Simulation summary

| Compound | Space group | System | Theory | Volume [Å3/atom] |
|---|---|---|---|---|
| BC2V6 | #148 | +0.5% biaxial strain in the (0001) plane | DFT-r2SCAN | 11.1 |
| AlIn2BN4 | #187 | - | DFT-PBEsol | 12.1 |
| Ga5PdLa3 | #189 | - | DFT-r2SCAN | 22.7 |
| CoRh3 | #221 | +0.75% uniaxial strain along [110] | SevenNet-l3i5 (machine-learned potential) | 13.4 |